Crystal & Case & Functional & Remark & Theoretical band-gap energy of the slab before the impulse is applied [eV] \\
\hline
initially bare amorphous InGaZnO4, then modified (added HBr: 1.7 per nm²) & recoil ejection of Br from the surface, kick along the outward normal to the Br atom, which has 1 Br-Ga bond to the surface and lies 0.52 Å below the highest atom, 1.16 nm² cell at 0 K & r²SCAN & a learned potential made the glass; on a coarse k-mesh that may miss the band edges & 1.82 \\